First-principles data

- K-Pb-Bi compound KPbBi (P6₃mc, #186): r²SCAN+rVV10 formation energy -0.34 eV/atom
- magnesium nickel zinc phosphide (MgNi₄ZnP₂) (Pm, #6): r2SCAN formation energy -0.38 eV/atom
- lithium titanium vanadium sulfide (Li₄Ti₅V₆S₂₄) (R3̄, #148): r2SCAN formation energy -1.26 eV/atom
- yttrium manganese oxide (YMn₃O₆) (Pban, #50): r2SCAN formation energy -2.51 eV/atom
- Ir2OSe2 (Pbcn): r²SCAN+rVV10 formation energy -0.36 eV/atom
- BaBi₂O₂F₄ (I4/mmm, #139): r2SCAN formation energy -2.65 eV/atom
- chalcopyrite copper gallium disulfide: r2SCAN formation energy -0.71 eV/atom
- 3R-tantalum(IV) sulfide: rev-vdW-DF2 formation energy -1.13 eV/atom; vs measured: TaS2 (phase not stated): formation enthalpy = -84.6 kcal/mol (298 K)
- LiMnO(AsO₄) (P1̄, #2): r²SCAN+U formation energy -1.79 eV/atom
- erbium oxide fluoride (P4/nmm, #129): r2SCAN formation energy -4.16 eV/atom
- sodium osmium vanadium oxide (Na₂OsVO₆) (P2₁/c, #14): r2SCAN formation energy -1.93 eV/atom
- cesium bismuth chloride (Cs₂BiCl₆) (Fm3̄m, #225): r²SCAN+rVV10 formation energy -1.68 eV/atom
- TiCuGa (P63/mmc), no spin: r2SCAN formation energy -0.37 eV/atom
- AlHS2 (Cmc21): r²SCAN+rVV10 formation energy -0.84 eV/atom
- AuTe2Br (Cmcm): r²SCAN+D4 formation energy -0.23 eV/atom
- CuHgSeI (P3m1, #156): r²SCAN+rVV10 formation energy -0.12 eV/atom